Relaxed structures from a DFT study of Cu(P(CH3)3)(acac) adsorbed on Al-terminated θ-CuAl2(001) precovered with 8.2 O per nm²

They can include metastable forms and reference structures, such as a clean host or a free molecule. Learned potentials proposed many of the starting structures, and made any amorphous part.

A slab (Al80C8Cu31H16O17P), relaxed in rev-vdW-DF2 with the first 60 atoms held:
153
Lattice="13.5152 0 0 0 13.5152 0 0 0 27.5" pbc="T T F"
Al 2.275 0.068 6
Al 5.474 0.428 6
Al 13.447 2.275 6
Al 3.131 2.635 6
Al 7.681 2.771 6
Al 10.88 3.131 6
Al 5.338 4.978 6
Al 8.537 5.338 6
Al 13.087 5.474 6
Al 2.771 5.834 6
Al 10.744 7.681 6
Al 0.428 8.041 6
Al 4.978 8.177 6
Al 8.177 8.537 6
Al 2.635 10.384 6
Al 5.834 10.744 6
Al 10.384 10.88 6
Al 0.068 11.24 6
Al 8.041 13.087 6
Al 11.24 13.447 6
Cu 0 0 7.218
Cu 9.461 1.352 7.218
Cu 5.406 2.703 7.218
Cu 1.352 4.055 7.218
Cu 10.812 5.406 7.218
Cu 6.758 6.758 7.218
Cu 2.703 8.109 7.218
Cu 12.164 9.461 7.218
Cu 8.109 10.812 7.218
Cu 4.055 12.164 7.218
Al 3.987 0.924 8.435
Al 7.186 1.284 8.435
Al 11.736 1.419 8.435
Al 1.419 1.779 8.435
Al 9.393 3.627 8.435
Al 12.591 3.987 8.435
Al 3.627 4.122 8.435
Al 6.826 4.482 8.435
Al 1.284 6.33 8.435
Al 4.482 6.69 8.435
Al 9.033 6.826 8.435
Al 12.232 7.186 8.435
Al 6.69 9.033 8.435
Al 9.889 9.393 8.435
Al 0.924 9.529 8.435
Al 4.122 9.889 8.435
Al 12.096 11.736 8.435
Al 1.779 12.096 8.435
Al 6.33 12.232 8.435
Al 9.529 12.591 8.435
Cu 0 0 9.653
Cu 9.461 1.352 9.653
Cu 5.406 2.703 9.653
Cu 1.352 4.055 9.653
Cu 10.812 5.406 9.653
Cu 6.758 6.758 9.653
Cu 2.703 8.109 9.653
Cu 12.164 9.461 9.653
Cu 8.109 10.812 9.653
Cu 4.055 12.164 9.653
Al 5.146 5.061 10.706
Al 13.465 2.241 10.813
Al 3.127 2.533 10.797
Al 8.525 5.333 10.813
Al 10.773 7.677 10.751
Al 5.037 8.295 10.773
Al 8.196 8.481 10.771
Al 2.73 10.376 10.812
Al 10.362 10.866 10.798
Al 2.225 13.511 10.811
Al 11.265 0.012 10.927
Al 5.535 0.443 10.877
Al 0.514 8.147 10.916
Al 0.119 11.213 10.861
Al 7.663 2.678 11.029
Al 10.832 3.204 10.997
Al 13.086 5.421 10.953
Al 5.88 10.936 10.964
Al 8.204 13.047 10.957
Al 2.524 5.966 11.081
Cu 12.261 9.565 12.032
Cu 9.518 1.377 12.143
Cu 1.451 3.971 12.11
Cu 10.865 5.577 12.114
Cu 6.606 6.799 12.103
Cu 8.106 10.639 12.052
Cu 4.042 12.257 12.052
Cu 2.92 8.193 12.153
Cu 13.428 13.32 12.165
Cu 5.403 2.625 12.26
Al 3.739 4.276 12.972
Al 6.805 4.554 12.956
Al 1.017 1.8 13.302
Al 4.069 0.826 13.391
Al 8.918 6.393 13.384
Al 7.189 8.804 13.382
Al 3.684 10.231 13.421
Al 1.893 12.529 13.395
Al 9.839 9.498 13.506
Al 12.249 7.138 13.56
Al 4.647 7.239 13.662
O 11.392 8.678 13.675
Al 9.421 12.821 13.657
Al 11.41 1.551 13.825
Al 12.172 4.127 13.791
Al 1.238 6.264 13.847
Al 6.027 12.009 13.797
Al 0.506 9.763 13.977
O 10.252 11.21 14.012
O 2.357 0.775 14.094
Al 6.937 1.065 14.102
O 13.012 2.45 14.08
O 8.258 4.778 14.085
O 0.41 7.933 14.072
O 2.031 10.793 14.097
Al 11.964 11.965 14.065
Al 9.024 3.129 14.15
O 8.774 8.082 14.151
O 7.687 12.884 14.17
O 3.958 5.573 14.307
O 13.038 5.616 14.361
O 5.384 0.19 14.471
O 10.752 3.179 14.558
O 11.022 13.478 14.566
O 12.988 10.845 14.864
O 7.883 2.159 15.02
Cu 5.621 9.917 14.991
C 2.716 5.697 15.144
H 2.398 3.531 15.155
O 4.719 7.991 15.356
C 2.514 4.37 15.864
C 2.784 6.808 16.118
C 3.645 7.84 16.206
H 9.173 10.515 16.217
H 3.373 4.151 16.523
H 1.598 4.402 16.473
H 8.383 12.085 16.498
H 3.495 9.918 16.72
H 1.963 6.797 16.84
P 6.84 10.255 16.915
C 8.483 11.058 16.875
H 7.924 8.111 17.099
C 3.482 8.929 17.217
C 7.233 8.668 17.749
H 2.53 8.825 17.754
H 5.92 12.308 17.796
H 6.33 8.058 17.878
H 8.906 11.083 17.891
H 4.295 8.918 17.959
C 6.026 11.29 18.197
H 5.027 10.913 18.445
H 7.711 8.84 18.726
H 6.64 11.326 19.11

A slab (Al80C8Cu31H16O17P), relaxed in rev-vdW-DF2 with the first 60 atoms held:
153
Lattice="13.5152 0 0 0 13.5152 0 0 0 27.5" pbc="T T F"
Al 2.275 0.068 6
Al 5.474 0.428 6
Al 13.447 2.275 6
Al 3.131 2.635 6
Al 7.681 2.771 6
Al 10.88 3.131 6
Al 5.338 4.978 6
Al 8.537 5.338 6
Al 13.087 5.474 6
Al 2.771 5.834 6
Al 10.744 7.681 6
Al 0.428 8.041 6
Al 4.978 8.177 6
Al 8.177 8.537 6
Al 2.635 10.384 6
Al 5.834 10.744 6
Al 10.384 10.88 6
Al 0.068 11.24 6
Al 8.041 13.087 6
Al 11.24 13.447 6
Cu 0 0 7.218
Cu 9.461 1.352 7.218
Cu 5.406 2.703 7.218
Cu 1.352 4.055 7.218
Cu 10.812 5.406 7.218
Cu 6.758 6.758 7.218
Cu 2.703 8.109 7.218
Cu 12.164 9.461 7.218
Cu 8.109 10.812 7.218
Cu 4.055 12.164 7.218
Al 3.987 0.924 8.435
Al 7.186 1.284 8.435
Al 11.736 1.419 8.435
Al 1.419 1.779 8.435
Al 9.393 3.627 8.435
Al 12.591 3.987 8.435
Al 3.627 4.122 8.435
Al 6.826 4.482 8.435
Al 1.284 6.33 8.435
Al 4.482 6.69 8.435
Al 9.033 6.826 8.435
Al 12.232 7.186 8.435
Al 6.69 9.033 8.435
Al 9.889 9.393 8.435
Al 0.924 9.529 8.435
Al 4.122 9.889 8.435
Al 12.096 11.736 8.435
Al 1.779 12.096 8.435
Al 6.33 12.232 8.435
Al 9.529 12.591 8.435
Cu 0 0 9.653
Cu 9.461 1.352 9.653
Cu 5.406 2.703 9.653
Cu 1.352 4.055 9.653
Cu 10.812 5.406 9.653
Cu 6.758 6.758 9.653
Cu 2.703 8.109 9.653
Cu 12.164 9.461 9.653
Cu 8.109 10.812 9.653
Cu 4.055 12.164 9.653
Al 3.11 2.48 10.657
Al 5.612 0.38 10.787
Al 0.032 2.261 10.843
Al 7.667 2.766 10.775
Al 10.949 3.133 10.845
Al 5.007 8.147 10.85
Al 8.208 8.544 10.77
Al 2.652 10.384 10.816
Al 5.771 10.719 10.817
Al 10.353 10.826 10.779
Al 2.188 13.438 10.829
Al 5.57 4.925 10.936
Al 8.555 5.356 10.87
Al 2.877 5.874 10.907
Al 10.845 7.611 10.943
Al 8.243 13.075 10.942
Al 11.162 13.49 10.89
Al 13.038 5.315 10.992
Al 0.488 8.076 10.985
Al 13.463 11.255 11.03
Cu 10.735 5.335 12.034
Cu 7.977 10.77 12.045
Cu 9.503 1.604 12.105
Cu 5.322 2.583 12.058
Cu 1.634 4.025 12.075
Cu 6.872 6.876 12.054
Cu 12.077 9.426 12.144
Cu 13.218 0.077 12.184
Cu 4.107 12.313 12.182
Cu 2.932 8.171 12.281
Al 3.706 1.099 13.011
Al 3.844 4.235 13.062
Al 6.454 12.331 13.136
Al 7.255 1.755 13.285
Al 10.016 10.082 13.344
Al 0.82 2.161 13.418
Al 1.596 12.857 13.397
Al 4.97 7.02 13.508
Al 7.497 8.88 13.519
Al 3.152 10.468 13.475
Al 9.209 4.033 13.708
Al 6.745 4.965 13.699
Al 9.614 6.797 13.815
Al 1.339 7.227 13.826
Al 12.322 7.56 13.848
Al 9.271 13.365 13.774
Al 11.274 2.125 13.957
O 13.501 6.042 14.019
O 1.549 11.155 13.998
O 10.109 11.774 14.036
O 7.444 0.091 14.139
O 2.166 1.013 14.066
O 7.535 3.342 14.117
Al 12.069 4.802 14.081
O 4.958 5.249 14.149
O 9.259 8.556 14.08
Al 13.486 10.264 14.11
O 12.9 2.978 14.181
Al 11.79 12.58 14.196
O 8.386 5.608 14.344
O 0.186 8.526 14.579
O 10.838 0.547 14.704
O 10.627 3.663 14.712
O 11.149 6.518 14.716
Cu 3.236 8.194 14.894
O 5.305 7.88 15.043
O 3.78 10.26 15.134
O 12.624 11.387 15.106
C 6.43 8.769 15.281
H 4.232 12.842 15.619
C 6.082 10.133 15.744
C 4.903 10.795 15.701
H 7.608 7.09 16.064
H 6.903 10.654 16.247
C 4.661 12.128 16.344
C 7.286 8.096 16.366
H 8.184 8.689 16.594
H 3.28 5.111 16.739
H 0.574 6.234 16.803
H 5.589 12.554 16.751
P 2.674 7.451 16.919
H 4.683 6.13 17.124
H 3.924 12.028 17.159
H 0.322 7.932 17.256
H 6.691 8.001 17.294
C 3.624 5.953 17.355
C 0.963 7.055 17.422
H 4.253 8.958 17.972
H 2.595 9.607 18.014
C 3.199 8.699 18.149
H 3.502 5.705 18.421
H 0.929 6.761 18.482
H 3.073 8.321 19.175

A slab (Al80C8Cu31H16O17P), relaxed in rev-vdW-DF2 with the first 60 atoms held:
153
Lattice="13.5152 0 0 0 13.5152 0 0 0 27.5" pbc="T T F"
Al 2.275 0.068 6
Al 5.474 0.428 6
Al 13.447 2.275 6
Al 3.131 2.635 6
Al 7.681 2.771 6
Al 10.88 3.131 6
Al 5.338 4.978 6
Al 8.537 5.338 6
Al 13.087 5.474 6
Al 2.771 5.834 6
Al 10.744 7.681 6
Al 0.428 8.041 6
Al 4.978 8.177 6
Al 8.177 8.537 6
Al 2.635 10.384 6
Al 5.834 10.744 6
Al 10.384 10.88 6
Al 0.068 11.24 6
Al 8.041 13.087 6
Al 11.24 13.447 6
Cu 0 0 7.218
Cu 9.461 1.352 7.218
Cu 5.406 2.703 7.218
Cu 1.352 4.055 7.218
Cu 10.812 5.406 7.218
Cu 6.758 6.758 7.218
Cu 2.703 8.109 7.218
Cu 12.164 9.461 7.218
Cu 8.109 10.812 7.218
Cu 4.055 12.164 7.218
Al 3.987 0.924 8.435
Al 7.186 1.284 8.435
Al 11.736 1.419 8.435
Al 1.419 1.779 8.435
Al 9.393 3.627 8.435
Al 12.591 3.987 8.435
Al 3.627 4.122 8.435
Al 6.826 4.482 8.435
Al 1.284 6.33 8.435
Al 4.482 6.69 8.435
Al 9.033 6.826 8.435
Al 12.232 7.186 8.435
Al 6.69 9.033 8.435
Al 9.889 9.393 8.435
Al 0.924 9.529 8.435
Al 4.122 9.889 8.435
Al 12.096 11.736 8.435
Al 1.779 12.096 8.435
Al 6.33 12.232 8.435
Al 9.529 12.591 8.435
Cu 0 0 9.653
Cu 9.461 1.352 9.653
Cu 5.406 2.703 9.653
Cu 1.352 4.055 9.653
Cu 10.812 5.406 9.653
Cu 6.758 6.758 9.653
Cu 2.703 8.109 9.653
Cu 12.164 9.461 9.653
Cu 8.109 10.812 9.653
Cu 4.055 12.164 9.653
Al 5.609 0.347 10.75
Al 3.125 2.488 10.712
Al 10.335 10.892 10.74
Al 7.681 2.765 10.79
Al 2.978 5.835 10.843
Al 10.741 7.727 10.769
Al 8.158 8.562 10.799
Al 2.661 10.346 10.824
Al 5.76 10.666 10.788
Al 2.192 13.436 10.832
Al 0.057 2.228 10.921
Al 10.925 3.212 10.936
Al 8.579 5.34 10.87
Al 13.059 5.422 10.901
Al 4.987 8.096 10.919
Al 8.234 13.074 10.931
Al 11.195 13.511 10.879
Al 5.622 4.879 10.99
Al 0.479 8.112 11.002
Al 0.01 11.25 10.96
Cu 1.497 4.189 11.976
Cu 12.022 9.552 12.045
Cu 7.935 10.791 12.041
Cu 9.526 1.549 12.079
Cu 5.336 2.516 12.078
Cu 10.83 5.564 12.12
Cu 6.893 6.852 12.085
Cu 13.246 0.009 12.194
Cu 4.081 12.145 12.165
Cu 2.859 8.004 12.332
Al 3.846 0.874 13.025
Al 6.439 12.384 13.101
Al 3.894 4.019 13.241
Al 7.316 1.76 13.295
Al 9.153 6.904 13.283
Al 12.216 7.393 13.318
Al 9.99 10.061 13.306
Al 1.61 12.711 13.372
Al 1.177 2.164 13.535
Al 4.938 6.903 13.511
Al 3.085 10.297 13.489
Al 7.401 8.972 13.557
Al 9.333 4.081 13.727
Al 12.381 4.437 13.743
Al 6.806 4.898 13.718
Al 11.387 1.946 13.83
O 2.258 3.604 13.822
Al 9.277 13.342 13.778
Al 1.186 7.131 13.935
O 9.212 8.569 14.049
O 1.478 11.006 13.966
O 10.077 11.736 14.024
O 7.459 0.093 14.14
O 2.294 0.802 14.082
O 13.075 2.739 14.101
O 7.675 3.317 14.144
Al 13.379 10.159 14.064
O 5.003 5.132 14.193
O 13.307 5.936 14.158
Al 11.777 12.49 14.209
O 8.459 5.597 14.344
O 13.451 8.387 14.412
O 10.846 3.591 14.523
O 10.858 0.479 14.716
Cu 3.147 8.04 14.93
O 5.237 7.778 15.044
O 12.572 11.271 15.117
O 3.678 10.125 15.161
C 6.34 8.693 15.307
H 4.098 12.705 15.723
C 5.951 10.019 15.849
C 4.766 10.659 15.793
H 7.605 7.027 15.978
C 7.241 7.997 16.338
H 6.75 10.531 16.395
C 4.481 11.972 16.455
H 8.118 8.616 16.582
H 2.973 4.94 16.689
H 0.383 6.26 16.838
H 5.38 12.387 16.93
P 2.572 7.313 16.954
H 4.466 5.821 17.093
H 3.693 11.854 17.218
C 3.397 5.728 17.329
H 6.665 7.83 17.267
H 0.262 7.97 17.304
C 0.836 7.046 17.459
H 4.269 8.675 18.024
H 2.66 9.431 18.119
C 3.204 8.481 18.213
H 3.264 5.454 18.387
H 0.785 6.749 18.518
H 3.068 8.077 19.227

A slab (Al80C8Cu31H16O17P), relaxed in rev-vdW-DF2 with the first 60 atoms held:
153
Lattice="13.5152 0 0 0 13.5152 0 0 0 27.5" pbc="T T F"
Al 2.275 0.068 6
Al 5.474 0.428 6
Al 13.447 2.275 6
Al 3.131 2.635 6
Al 7.681 2.771 6
Al 10.88 3.131 6
Al 5.338 4.978 6
Al 8.537 5.338 6
Al 13.087 5.474 6
Al 2.771 5.834 6
Al 10.744 7.681 6
Al 0.428 8.041 6
Al 4.978 8.177 6
Al 8.177 8.537 6
Al 2.635 10.384 6
Al 5.834 10.744 6
Al 10.384 10.88 6
Al 0.068 11.24 6
Al 8.041 13.087 6
Al 11.24 13.447 6
Cu 0 0 7.218
Cu 9.461 1.352 7.218
Cu 5.406 2.703 7.218
Cu 1.352 4.055 7.218
Cu 10.812 5.406 7.218
Cu 6.758 6.758 7.218
Cu 2.703 8.109 7.218
Cu 12.164 9.461 7.218
Cu 8.109 10.812 7.218
Cu 4.055 12.164 7.218
Al 3.987 0.924 8.435
Al 7.186 1.284 8.435
Al 11.736 1.419 8.435
Al 1.419 1.779 8.435
Al 9.393 3.627 8.435
Al 12.591 3.987 8.435
Al 3.627 4.122 8.435
Al 6.826 4.482 8.435
Al 1.284 6.33 8.435
Al 4.482 6.69 8.435
Al 9.033 6.826 8.435
Al 12.232 7.186 8.435
Al 6.69 9.033 8.435
Al 9.889 9.393 8.435
Al 0.924 9.529 8.435
Al 4.122 9.889 8.435
Al 12.096 11.736 8.435
Al 1.779 12.096 8.435
Al 6.33 12.232 8.435
Al 9.529 12.591 8.435
Cu 0 0 9.653
Cu 9.461 1.352 9.653
Cu 5.406 2.703 9.653
Cu 1.352 4.055 9.653
Cu 10.812 5.406 9.653
Cu 6.758 6.758 9.653
Cu 2.703 8.109 9.653
Cu 12.164 9.461 9.653
Cu 8.109 10.812 9.653
Cu 4.055 12.164 9.653
Al 5.608 0.347 10.75
Al 3.124 2.488 10.712
Al 10.334 10.893 10.739
Al 7.68 2.765 10.79
Al 2.978 5.835 10.843
Al 10.74 7.727 10.769
Al 8.157 8.562 10.799
Al 2.661 10.346 10.823
Al 5.76 10.666 10.787
Al 2.192 13.436 10.832
Al 0.057 2.228 10.921
Al 10.925 3.212 10.936
Al 8.578 5.34 10.87
Al 13.058 5.421 10.902
Al 4.988 8.096 10.918
Al 8.233 13.074 10.931
Al 11.195 13.511 10.879
Al 5.621 4.879 10.989
Al 0.478 8.111 11.001
Al 0.009 11.251 10.961
Cu 1.497 4.189 11.977
Cu 12.02 9.553 12.045
Cu 7.934 10.791 12.041
Cu 9.525 1.548 12.079
Cu 5.335 2.516 12.078
Cu 10.828 5.564 12.12
Cu 6.892 6.853 12.085
Cu 13.245 0.01 12.194
Cu 4.081 12.145 12.166
Cu 2.86 8.005 12.329
Al 3.846 0.874 13.025
Al 6.438 12.384 13.102
Al 3.893 4.019 13.24
Al 7.315 1.76 13.295
Al 9.151 6.905 13.283
Al 12.212 7.393 13.318
Al 9.988 10.062 13.306
Al 1.609 12.711 13.372
Al 1.177 2.164 13.534
Al 4.936 6.902 13.511
Al 3.084 10.297 13.489
Al 7.398 8.972 13.557
Al 9.332 4.082 13.727
Al 12.38 4.437 13.743
Al 6.805 4.897 13.717
Al 11.386 1.945 13.83
O 2.257 3.604 13.823
Al 9.276 13.342 13.778
Al 1.184 7.131 13.926
O 9.21 8.569 14.049
O 1.477 11.006 13.965
O 10.076 11.736 14.024
O 7.458 0.092 14.14
O 2.293 0.802 14.082
O 13.074 2.739 14.101
O 7.674 3.317 14.144
Al 13.378 10.159 14.062
O 5.002 5.131 14.192
O 13.305 5.936 14.157
Al 11.776 12.49 14.209
O 8.458 5.597 14.343
O 13.45 8.388 14.408
O 10.845 3.592 14.522
O 10.857 0.479 14.716
Cu 3.143 8.04 14.926
O 5.234 7.775 15.045
O 12.572 11.271 15.117
O 3.674 10.122 15.161
C 6.336 8.691 15.307
H 4.09 12.7 15.729
C 5.947 10.016 15.85
C 4.761 10.655 15.795
H 7.605 7.026 15.975
C 7.239 7.995 16.336
H 6.745 10.528 16.397
C 4.474 11.967 16.459
H 2.852 4.909 16.621
H 8.115 8.615 16.58
H 0.322 6.333 16.819
P 2.555 7.291 16.939
H 5.372 12.382 16.936
H 4.384 5.717 17.029
H 3.685 11.846 17.222
C 3.315 5.665 17.274
H 6.664 7.825 17.266
H 0.277 8.037 17.32
C 0.812 7.087 17.452
H 4.315 8.556 18.023
H 2.741 9.378 18.147
C 3.244 8.404 18.216
H 3.179 5.376 18.326
H 0.757 6.771 18.505
H 3.098 7.986 19.224

A slab (Al80C8Cu31H16O17P), relaxed in rev-vdW-DF2 with the first 60 atoms held:
153
Lattice="13.5152 0 0 0 13.5152 0 0 0 27.5" pbc="T T F"
Al 2.275 0.068 6
Al 5.474 0.428 6
Al 13.447 2.275 6
Al 3.131 2.635 6
Al 7.681 2.771 6
Al 10.88 3.131 6
Al 5.338 4.978 6
Al 8.537 5.338 6
Al 13.087 5.474 6
Al 2.771 5.834 6
Al 10.744 7.681 6
Al 0.428 8.041 6
Al 4.978 8.177 6
Al 8.177 8.537 6
Al 2.635 10.384 6
Al 5.834 10.744 6
Al 10.384 10.88 6
Al 0.068 11.24 6
Al 8.041 13.087 6
Al 11.24 13.447 6
Cu 0 0 7.218
Cu 9.461 1.352 7.218
Cu 5.406 2.703 7.218
Cu 1.352 4.055 7.218
Cu 10.812 5.406 7.218
Cu 6.758 6.758 7.218
Cu 2.703 8.109 7.218
Cu 12.164 9.461 7.218
Cu 8.109 10.812 7.218
Cu 4.055 12.164 7.218
Al 3.987 0.924 8.435
Al 7.186 1.284 8.435
Al 11.736 1.419 8.435
Al 1.419 1.779 8.435
Al 9.393 3.627 8.435
Al 12.591 3.987 8.435
Al 3.627 4.122 8.435
Al 6.826 4.482 8.435
Al 1.284 6.33 8.435
Al 4.482 6.69 8.435
Al 9.033 6.826 8.435
Al 12.232 7.186 8.435
Al 6.69 9.033 8.435
Al 9.889 9.393 8.435
Al 0.924 9.529 8.435
Al 4.122 9.889 8.435
Al 12.096 11.736 8.435
Al 1.779 12.096 8.435
Al 6.33 12.232 8.435
Al 9.529 12.591 8.435
Cu 0 0 9.653
Cu 9.461 1.352 9.653
Cu 5.406 2.703 9.653
Cu 1.352 4.055 9.653
Cu 10.812 5.406 9.653
Cu 6.758 6.758 9.653
Cu 2.703 8.109 9.653
Cu 12.164 9.461 9.653
Cu 8.109 10.812 9.653
Cu 4.055 12.164 9.653
Al 2.832 5.805 10.662
Al 8.213 8.483 10.703
Al 11.234 13.4 10.695
Al 13.21 2.3 10.765
Al 13.048 5.632 10.837
Al 10.802 7.69 10.817
Al 5.013 8.362 10.826
Al 10.403 10.854 10.803
Al 8.048 13.053 10.827
Al 2.381 0.171 10.871
Al 7.739 2.743 10.9
Al 3.247 2.847 10.922
Al 5.494 4.87 10.941
Al 8.597 5.467 10.944
Al 2.643 10.357 10.858
Al 0.028 11.27 10.861
Al 5.407 0.428 11.012
Al 0.474 8.21 10.975
Al 5.888 10.961 10.966
Al 10.621 3.23 11.102
Cu 1.016 4.061 12.041
Cu 8.198 10.579 12.03
Cu 0.281 0.077 12.118
Cu 9.552 1.161 12.129
Cu 6.596 6.778 12.082
Cu 2.723 8.001 12.1
Cu 12.136 9.549 12.08
Cu 5.581 2.672 12.151
Cu 10.838 5.504 12.197
Cu 3.899 12.118 12.173
Al 1.672 1.966 12.938
Al 4.34 6.356 12.899
Al 11.735 1.279 13.16
Al 1.728 6.003 13.28
Al 6.895 9.085 13.335
Al 3.919 9.845 13.31
Al 9.175 12.445 13.325
Al 11.793 7.495 13.438
Al 10.006 9.663 13.406
Al 12.624 4.352 13.582
Al 12.184 11.537 13.626
Al 8.906 6.503 13.668
Al 5.943 11.928 13.715
O 12.472 13.283 13.712
Al 6.764 0.971 13.812
Al 0.792 9.102 13.755
Al 9.245 3.139 13.863
O 3.3 5.202 13.912
O 7.422 7.494 13.9
Al 4.061 3.533 14.009
O 7.559 12.809 14.068
Al 3.601 0.257 14.241
O 3.038 2.002 14.195
Al 6.727 3.841 14.235
O 8.297 4.773 14.173
O 10.096 7.95 14.153
O 5.591 10.102 14.165
O 10.432 11.357 14.196
O 12.016 2.706 14.314
Al 1.814 11.58 14.349
O 2.462 9.906 14.404
O 0.175 10.848 14.362
O 5.333 0.042 14.548
O 7.702 2.317 14.537
Cu 0.236 7.031 14.953
C 10.781 2.846 15.178
O 5.303 3.901 15.188
O 12.753 5.167 15.237
O 2.46 12.894 15.207
H 10.466 0.673 15.35
H 3.947 6.671 15.884
C 10.638 1.559 15.986
C 10.848 4.009 16.092
C 11.707 5.046 16.126
H 3.554 8.417 16.07
C 3.466 7.423 16.526
H 11.545 1.373 16.587
H 11.578 7.142 16.59
H 9.77 1.638 16.657
P 1.699 6.996 16.738
H 10.043 4.02 16.831
H 2.302 4.659 16.808
C 11.589 6.165 17.111
C 1.813 5.34 17.519
H 3.967 7.422 17.506
H 0.816 4.94 17.744
H 10.665 6.077 17.697
H 1.3 9.162 17.744
H 12.437 6.176 17.814
C 1.22 8.127 18.105
H 2.414 5.382 18.44
H 0.182 7.95 18.413
H 1.886 7.995 18.971

A slab (Al80C8Cu31H16O17P), relaxed in rev-vdW-DF2 with the first 60 atoms held:
153
Lattice="13.5152 0 0 0 13.5152 0 0 0 30" pbc="T T F"
Al 2.275 0.068 6
Al 5.474 0.428 6
Al 13.447 2.275 6
Al 3.131 2.635 6
Al 7.681 2.771 6
Al 10.88 3.131 6
Al 5.338 4.978 6
Al 8.537 5.338 6
Al 13.087 5.474 6
Al 2.771 5.834 6
Al 10.744 7.681 6
Al 0.428 8.041 6
Al 4.978 8.177 6
Al 8.177 8.537 6
Al 2.635 10.384 6
Al 5.834 10.744 6
Al 10.384 10.88 6
Al 0.068 11.24 6
Al 8.041 13.087 6
Al 11.24 13.447 6
Cu 0 0 7.218
Cu 9.461 1.352 7.218
Cu 5.406 2.703 7.218
Cu 1.352 4.055 7.218
Cu 10.812 5.406 7.218
Cu 6.758 6.758 7.218
Cu 2.703 8.109 7.218
Cu 12.164 9.461 7.218
Cu 8.109 10.812 7.218
Cu 4.055 12.164 7.218
Al 3.987 0.924 8.435
Al 7.186 1.284 8.435
Al 11.736 1.419 8.435
Al 1.419 1.779 8.435
Al 9.393 3.627 8.435
Al 12.591 3.987 8.435
Al 3.627 4.122 8.435
Al 6.826 4.482 8.435
Al 1.284 6.33 8.435
Al 4.482 6.69 8.435
Al 9.033 6.826 8.435
Al 12.232 7.186 8.435
Al 6.69 9.033 8.435
Al 9.889 9.393 8.435
Al 0.924 9.529 8.435
Al 4.122 9.889 8.435
Al 12.096 11.736 8.435
Al 1.779 12.096 8.435
Al 6.33 12.232 8.435
Al 9.529 12.591 8.435
Cu 0 0 9.653
Cu 9.461 1.352 9.653
Cu 5.406 2.703 9.653
Cu 1.352 4.055 9.653
Cu 10.812 5.406 9.653
Cu 6.758 6.758 9.653
Cu 2.703 8.109 9.653
Cu 12.164 9.461 9.653
Cu 8.109 10.812 9.653
Cu 4.055 12.164 9.653
Al 2.282 0.13 10.743
Al 5.517 0.413 10.778
Al 3.137 2.686 10.805
Al 7.698 2.849 10.813
Al 5.342 4.973 10.78
Al 13.09 5.5 10.787
Al 2.814 5.802 10.786
Al 0.456 8.075 10.82
Al 0.213 11.15 10.768
Al 8.115 13.093 10.848
Al 0.085 2.181 10.902
Al 10.942 3.023 10.921
Al 8.572 5.486 10.945
Al 10.765 7.63 10.855
Al 4.981 8.204 10.886
Al 5.787 10.834 10.851
Al 10.36 10.87 10.866
Al 11.199 13.461 10.885
Al 8.163 8.507 10.968
Al 2.832 10.294 10.966
Cu 5.364 2.644 12.039
Cu 12.151 9.434 11.994
Cu 8.04 10.723 12.03
Cu 6.614 6.761 12.14
Cu 2.627 8.004 12.11
Cu 3.976 12.295 12.063
Cu 13.365 13.193 12.074
Cu 1.383 4.027 12.174
Cu 10.852 5.254 12.226
Cu 9.352 1.308 12.309
Al 1.066 6.314 13.001
Al 7.027 1.256 13.148
Al 12.633 3.733 13.051
Al 8.952 3.787 13.143
Al 4.324 6.632 13.313
Al 11.782 7.259 13.344
Al 1.989 11.948 13.346
Al 4.246 0.84 13.368
Al 11.612 0.996 13.381
Al 3.474 3.578 13.375
Al 6.261 4.544 13.363
Al 1.144 1.606 13.587
Al 8.691 6.805 13.59
Al 0.782 9.109 13.618
Al 5.977 11.954 13.571
Al 11.837 11.517 13.665
Al 9.368 12.52 13.696
Al 6.247 8.681 13.846
Al 9.328 9.374 13.768
Al 3.726 9.523 13.76
O 7.739 11.791 13.812
O 12.905 10.156 13.932
O 1.056 13.352 13.904
O 13.494 7.411 14.041
O 2.917 1.927 14.129
O 12.872 2.169 14.065
O 4.474 4.962 14.063
O 10.226 7.807 14.098
O 5.378 10.315 14.104
O 5.836 0.205 14.155
O 10.181 10.867 14.163
O 2.127 10.308 14.259
O 11.08 13.083 14.355
O 4.632 8.016 14.46
O 7.896 8.456 14.459
H 8.864 2.543 16.049
H 7.792 13.311 16.164
H 2.931 3.215 16.462
H 10.436 1.844 16.568
H 9.482 12.859 16.627
H 3.852 4.707 16.735
C 9.493 2.294 16.917
C 8.483 13.139 17.003
C 3.288 3.91 17.241
H 9.712 3.227 17.455
H 8.079 12.312 17.603
O 5.345 2.832 17.694
H 2.418 4.336 17.756
P 8.575 1.149 18.023
C 4.205 3.15 18.176
Cu 6.691 1.809 18.725
H 10.787 0.361 18.757
C 9.866 0.706 19.252
C 3.738 2.837 19.467
H 2.737 3.181 19.727
H 10.095 1.582 19.874
H 9.484 13.428 19.908
O 5.62 1.637 20.328
C 4.438 2.112 20.449
C 3.769 1.839 21.776
H 2.77 2.286 21.847
H 3.689 0.752 21.923
H 4.4 2.226 22.589
